Simulation summary

With optB86b-vdW on r²SCAN geometries, we obtain for Ga replacing Ta in Ta4N5 (I4/m) (remark: not checked against measurements) a Ga impurity formation energy, referenced to bulk Ga and bulk Ta of 3.28 eV.